{"compound": "a-Ge22Sb12Se66", "method": "r2SCAN", "remark": "a learned potential made the glass", "static dielectric constant": 11.836}
{"compound": "a-Hf0.83Y0.12Si0.05O1.94", "method": "r2SCAN", "remark": "a learned potential made the glass", "static dielectric constant": 18.501}
{"compound": "a-As31S27Se31Si11", "method": "r2SCAN", "remark": "a learned potential made the glass", "static dielectric constant": 7.980}
{"compound": "a-Zr0.55Hf0.33Al0.12OxNy (N/(N+O) = 0.36)", "method": "r2SCAN", "remark": "a learned potential made the glass", "static dielectric constant": 24.072}
{"compound": "a-Si0.69Ca0.25Zr0.06O1.75", "method": "r2SCAN", "remark": "a learned potential made the glass", "static dielectric constant": 6.689}
{"compound": "a-Al0.37Zr0.32Ge0.31O1.815", "method": "r2SCAN", "remark": "a learned potential made the glass", "static dielectric constant": 11.923}
{"compound": "a-As6In10S71Si13", "method": "r2SCAN", "remark": "a learned potential made the glass", "static dielectric constant": 7.587}
{"compound": "a-Ge0.5Si0.5O2", "method": "r2SCAN", "remark": "a learned potential made the glass", "static dielectric constant": 4.595}
{"compound": "a-Zr0.77Hf0.23OxNy (N/(N+O) = 0.24)", "method": "r2SCAN", "remark": "a learned potential made the glass", "static dielectric constant": 27.134}
{"compound": "amorphous Ge25Se38Te37", "method": "r2SCAN", "remark": "a learned potential made the glass", "static dielectric constant": 14.172}
{"compound": "amorphous Al60Si40 oxide", "method": "r2SCAN", "remark": "a learned potential made the glass", "static dielectric constant": 6.395}
{"compound": "a-In0.68Ga0.2Zn0.12O1.44", "method": "r2SCAN", "remark": "a learned potential made the glass", "static dielectric constant": 15.255}